alpha-quartz SiO2 (P3221), C on O's site next to S on O's site, charge 0 | r²SCAN | Bader charge of O (one atom 4.1 Å from the defect's centre) -1.61 e | Bader charge of O (one atom 4.6 Å from the defect's centre) -1.61 e
amorphous HfO2 surface at a coverage of 6.7 OH per nm², surface O atom (bonded to H and Hf, and to Mg of the adsorbate; 1.2 Å below the adsorbate-free surface's top heavy atom; one of 2 alike) beside intact adsorbed MgCp2, coverage 0.84 × 10¹⁴ cm⁻² | r2SCAN on r2SCAN+rVV10 geometries (remark: one small patch, and a learned potential made the glass; partly dissociated, with a bond stretched by over 18%) | Bader charge of O (ground state) -1.39 e | Bader charge of O (with the core hole, counting its charge) -0.85 e
Al2O3(0001) (α phase, clean surface), surface O atom (bonded to H and 3 Al; donating an H bond to O; 0.1 Å below the adsorbate-free surface's top heavy atom) beside reacted acetylacetone (enol) (split into C5H7O2 (on Al) and H (on O)), coverage 0.73 × 10¹⁴ cm⁻² | r2SCAN on r2SCAN+rVV10 geometries (remark: other products may be lower) | Bader charge of O (ground state) -1.54 e | Bader charge of O (with the core hole, counting its charge) -0.95 e
monoclinic GaInO4Zn (P2/m, #10), Mg–vacancy defect pair (Mg_Zn–Va_Zn), -2 charge state, Ga and Zn arranged in ordered rows | r²SCAN | Bader charge of O (one atom 1.4 Å from the defect's centre) -1.33 e | Bader charge of O (one atom 1.7 Å from the defect's centre) -1.36 e | Bader charge of O (mean over 2 atoms 2.8 Å from the defect's centre, the lower in value of 2 sorts there) -1.38 e | Bader charge of O (mean over 2 atoms 2.8 Å from the defect's centre, the higher in value of 2 sorts there) -1.27 e | Bader charge of Ga (mean over 4 atoms 2.8 Å from the defect's centre) 1.92 e | Bader charge of O (one atom 3.4 Å from the defect's centre, the lower in value of 2 sorts there) -1.33 e